[r2SCAN-D4/SMD//B3LYP-D4] the aqueous cleavage of the Al-N bond of Al(OH)2(H2O)-NHAl(OH)2(H2O) (a cluster model of AlN) by OH⁻, 3 further explicit waters, etchant at 1 mol/L, hydrolysis (remark: this method missed its lab check; the metal has fewer neighbors than in many solids, so may react far more easily than its film; the metal may hold too few waters; ωB97M-V's barriers on metals are below measured ones; forms with a further bridge, which can be much lower, were left out): ΔG‡ at 25 °C (maximum rise in G from the reactants or any prior minimum) = 46.0 kJ/mol, log₁₀(k_TST/s⁻¹) per bond (25 °C, [etchant] = 1 M) = 4.7
[DFT-r2SCAN] 180° DW on (11-20) in wurtzite-type InN, {11-20} inversion domain boundary, biaxially strained by +2% in the plane normal to [0001] (remark: not checked against measurements; one structure has almost no gap): wall energy = 213.8 mJ/m², domain-wall migration barrier per unit area = 161.3 mJ/m²
[binary-encounter-Bethe (BEB) theory on Hartree-Fock orbitals with an ωB97M-V threshold] gaseous SiMe2(NEt2), name: (diethylamido)dimethylsilicon (remark: not checked against measurements): total cross section for ionization by electron impact at 50 eV = 20.9 Å², total cross section for ionization by electron impact at 70 eV = 22.1 Å², total cross section for ionization by electron impact at 100 eV = 21.4 Å², total cross section for ionization by electron impact at 200 eV = 16.8 Å², total cross section for ionization by electron impact at 500 eV = 9.73 Å², total cross section for ionization by electron impact at 1000 eV = 5.87 Å²
[PBEsol on HSE06 geometries] silicon-I, substitutional Te atom (Te_Si), charge +1, spin 1/2, about Td symmetry, nucleus: Si with 4 Si at 2.36 Å, 4.49 Å from the atom with the most spin, mean of 6 alike (remark: probably depends on the cell's size; sensitive to the k-mesh; the isotropic part lacks core polarization): ²⁹Si a_iso = -16.4 MHz, b(²⁹Si) (A∥ = a + 2b) = 0.07 MHz